Simulation summary

1. tin germanide (SnGe<sub>3</sub>) (P3m1, no. 156): r2SCAN lattice constant a 4.162 Å, lattice constant c 6.884 Å
2. WSeTe, Sb substituting for W in a sheet, 1 in 12: PBEsol lattice constant a 3.447 Å, height between the outermost atoms 3.551 Å, mean distance from the doped site to its 6 nearest neighbours 2.823 Å, change in area per atom 3.881 %
3. SnGeSe<sub>4</sub> (P-3m1, no. 164), Al<sub>Sn</sub> defect, 1 in 4: rev-vdW-DF2 lattice constant a 3.752 Å, lattice constant c 11.54 Å, mean distance from the doped site to its 6 nearest neighbours 2.591 Å, change in volume per atom -3.745 %
4. Si<sub>6</sub>C<sub>5</sub>Ge (P1, no. 1), Bi<sub>Ge</sub> defect, 1 in 4: PBEsol lattice constant a 3.118 Å, lattice constant b 6.543 Å, lattice constant c 7.304 Å, mean distance from the doped site to its 4 nearest neighbours 2.489 Å, change in volume per atom 1.298 %
5. GeSb<sub>2</sub>STe<sub>3</sub> (R3m, no. 160): rev-vdW-DF2 lattice constant a 4.180 Å, lattice constant c 40.27 Å
6. BaAlSiH (P3m1), Ti substituting for Al, under +0.5% of biaxial strain in the (0001) plane (on the ordered crystal's own axes), 1 in 9: PBE lattice constant a 4.350 Å, lattice constant c 5.223 Å, mean distance from the doped site to its nearest neighbour 1.811 Å, change in volume per atom 0.266 %
7. CuAu-ordered Ga<sub>2</sub>PAs (P-4m2, no. 115), Se<sub>As</sub> defect, 25% Se: PBEsol lattice constant a 3.932 Å, lattice constant c 5.598 Å, mean distance from the doped site to its 4 nearest neighbours 2.541 Å, change in volume per atom 1.426 %
8. iron nickel boride (FeNiB<sub>2</sub>) (Pmc2<sub>1</sub>, no. 26): PBEsol lattice constant a 3.042 Å, lattice constant b 3.908 Å, lattice constant c 5.196 Å, density 7.320 g/cm³, mean distance to the nearest neighbour 1.953 Å, shortest distance between two atoms 1.836 Å
9. YSc2InN4 (Pmm2), under +2% of biaxial strain in the (001) plane (on the ordered crystal's own axes): PBEsol lattice constant a 3.331 Å, lattice constant b 4.715 Å, lattice constant c 6.461 Å
10. Mg5ZnO6 (C2/m), F substituting for O (next to 4 Mg and 2 Zn), 1 in 12: r2SCAN lattice constant a 15.65 Å, lattice constant b 2.994 Å, lattice constant c 5.213 Å, mean distance from the doped site to its 6 nearest neighbours 2.228 Å, change in volume per atom 3.361 %
11. CaSO<sub>4</sub> (F-43m, no. 216): PBEsol lattice constant a 8.458 Å, density 1.494 g/cm³, mean distance to the nearest neighbour 1.595 Å, shortest distance between two atoms 1.477 Å; vs lab value: CaSO4 (Cmcm): density = 2.96 g/cm³ (anhydrous)
12. magnesium mercury zinc sulfide (Mg<sub>3</sub>Hg<sub>2</sub>ZnS<sub>6</sub>) (P3m1, no. 156), Li<sub>Hg</sub> defect (site 1 of 2), 1 in 6: PBE lattice constant a 4.039 Å, lattice constant c 19.88 Å, mean distance from the doped site to its 4 nearest neighbours 2.424 Å, change in volume per atom -1.767 %